PdBe4Zn in F-43m
functional: r2SCAN
crystallographic density D_x: 5.92 g/cm^3
E_hull (compound itself excluded from the hull): -12 meV per atom
crystal binding energy relative to isolated atoms: 3.78 eV/atom
density of states at the Fermi level: 0.15 per eV per atom

GaCrMo2O8 in #35
functional: r²SCAN+U
incompressibility: 232 GPa

Sc2Hf6N9 in P-31m
functional: r2SCAN
shear elastic modulus: 159 GPa
Young modulus: 385 GPa

CaLaAlTiO6 in #7
functional: HSE06
calculated direct band gap: 4.84 eV
calculated fundamental gap including spin–orbit effects: 4.78 eV

Zr2O in #164, non-spin-polarized
functional: r2SCAN
formation enthalpy: -1.9 eV/atom

NaSrPdAlS4 in #82
functional: HSE06
formation enthalpy: -1.3 eV/atom

LiGaSe2 in #26
functional: r²SCAN+rVV10
formation enthalpy: -1.0 eV/atom

(11-20)-oriented Zr3WRe5 surface in #166
functional: r2SCAN
surface energy per unit area: 3.0 J m⁻²

Li2AgI3 in #12
functional: r²SCAN+rVV10
crystallographic density D_x: 5.11 g/cm^3
E_hull (compound itself excluded from the hull): 17 meV per atom
crystal binding energy relative to isolated atoms: 2.78 eV/atom

GaTaO4 in #65
functional: r2SCAN
crystallographic density D_x: 8.01 g/cm^3
crystal binding energy relative to isolated atoms: 6.35 eV/atom

WSi2N4 in #160
functional: r²SCAN+rVV10
shear elastic modulus: 89 GPa
Young modulus: 219 GPa

PdPtHgPb in #63
functional: r2SCAN
calculated band gap E_g: 0.0 eV

CaMgW2O8 in #14
functional: PBE0
mean atomic volume: 15 Å³ per atom

InAlSi2Te6 in #140, H interstitial
functional: the study of a defect (r²SCAN+rVV10, against HSE06's band edges)
ΔE_f of the defect at midgap under optimal growth conditions for its formation: 1.79 eV

Yb3Al2Si3O12 in Ia-3d
functional: HSE06
calculated direct band gap: 1.86 eV

ScAlB4 in #191
functional: r2SCAN
magnetization M: 0.0 μB per atom

CuRhZrS4 in P4122
functional: r2SCAN
formation enthalpy: -1.1 eV/atom

YHf2Re6 in P63/mmc, (0001) surface
functional: r2SCAN
E_vac − E_F: 2.5 eV

(110)-oriented Heusler Au2CuAl surface
functional: PBEsol
E_vac − E_F: 5.0 eV

Fe2Au3B in #11
functional: r2SCAN
remark: the magnetic order is undecided
highest magnetic moment on any atom: 2.63 Bohr magnetons
μ_0M_s: 0.74 T
abs((N_↑ − N_↓)/(N_↑ + N_↓)) at E_F: 41 %
energy by which FM order is favored over the best competing order: 0.0 meV per magnetic atom

TaNi2Ir in I4/mmm, (112) surface, no spin
functional: r2SCAN
E_vac − E_F: 5.1 eV

Ni8O7 in #164
functional: r2SCAN
magnetization M: 0.0 μB per atom

Eu2Pd3Ag14 in R-3m
functional: r2SCAN
shear elastic modulus: 30 GPa
Young modulus: 80 GPa

Hf6N2Te in C2221
functional: r2SCAN
crystallographic density D_x: 12.85 g/cm^3
E_hull (compound itself excluded from the hull): 75 meV per atom
crystal binding energy relative to isolated atoms: 6.59 eV/atom
density of states at the Fermi level: 0.40 per eV per atom

Sn3S4 in #4
functional: r²SCAN+rVV10
crystallographic density D_x: 4.14 g/cm^3
E_hull (compound itself excluded from the hull): 102 meV per atom
crystal binding energy relative to isolated atoms: 3.66 eV/atom

(101)-oriented Be13Al2Si13P28 surface in #1
functional: r2SCAN
remark: may be polar
surface energy per unit area: 1.3 J m⁻²

MgSc2NbN4 in Cmmm
functional: r2SCAN
formation enthalpy: -1.7 eV/atom

W2MoN3 in #123
functional: r2SCAN
formation enthalpy: -0.5 eV/atom

Sr3B2N4 in #19
functional: r2SCAN
incompressibility: 70 GPa

γ-Pb3V2O8
functional: HSE06
calculated direct band gap: 4.36 eV
calculated fundamental gap including spin–orbit effects: 4.01 eV

GaTeCl in #29
functional: HSE06+D3
calculated direct band gap: 3.38 eV
calculated fundamental gap including spin–orbit effects: 3.07 eV
crystallographic density D_x: 4.43 g/cm^3
E_hull (compound itself excluded from the hull): 25 meV per atom
experimental value: GaTeCl (phase not stated): density = 4.17 g/cm³

SnGeClF3 in #198
functional: derived from HSE06, and from the study of self-trapping (r²SCAN+rVV10, with the carrier's self-interaction removed), with any spin-orbit correction
calculated E_g (incl. any SOC shift) − STH level depth: 1.78 eV